Calculated properties

Formula	Space group	Functional	ρ$_{calc}$ [g/cm^3]	Formation energy with respect to competing phases [meV atom⁻¹]	Cohesive energy [eV atom⁻¹]	Total density of states (TDOS) at E$_F$ [per eV per atom]
BaNiGe	Pnma	r2SCAN+rVV10	6.02	-36	4.28	0.62